Calculated properties

r2SCAN+rVV10 run on C15H12AgF3N4O3S in P-1 finished: average QTAIM atomic volume of F = 15.0 Å3
r2SCAN meta-GGA run on YMgPt4Al2 in R-3m finished: average QTAIM atomic volume of Y = 14.8 Å3, average QTAIM atomic volume of Mg = 4.6 Å3, average QTAIM atomic volume of Pt = 26.0 Å3, average QTAIM atomic volume of Al = 6.1 Å3
r2SCAN+U run on Bi2CoMnO6 in C2/c finished: average QTAIM atomic volume of Bi = 17.2 Å3, average QTAIM atomic volume of Co = 8.9 Å3, average QTAIM atomic volume of Mn = 6.7 Å3, average QTAIM atomic volume of O = 11.5 Å3
r2SCAN+rVV10 run on C8H13N3O5 in P2_1 finished: average QTAIM atomic volume of C = 6.4 Å3, average QTAIM atomic volume of H = 5.3 Å3, average QTAIM atomic volume of O = 16.3 Å3, average QTAIM atomic volume of N = 11.8 Å3
r2SCAN meta-GGA run on Y2Rh3PtSi4 in P-4m2 finished: average QTAIM atomic volume of Y = 14.6 Å3, average QTAIM atomic volume of Rh = 20.6 Å3, average QTAIM atomic volume of Pt = 22.2 Å3, average QTAIM atomic volume of Si = 13.0 Å3
r2SCAN meta-GGA run on U4PdGa12 in Im-3m finished: average QTAIM atomic volume of U = 21.6 Å3, average QTAIM atomic volume of Pd = 19.8 Å3, average QTAIM atomic volume of Ga = 17.8 Å3
r2SCAN meta-GGA run on Li5AlCl8 in Cmmm finished: average QTAIM atomic volume of Li = 3.6 Å3, average QTAIM atomic volume of Al = 4.2 Å3, average QTAIM atomic volume of Cl = 30.2 Å3
r2SCAN+rVV10 run on C8H16Cl6O5Re2 in P-1 finished: average QTAIM atomic volume of Re = 11.0 Å3, average QTAIM atomic volume of H = 6.4 Å3, average QTAIM atomic volume of C = 8.1 Å3, average QTAIM atomic volume of O = 13.6 Å3, average QTAIM atomic volume of Cl = 29.8 Å3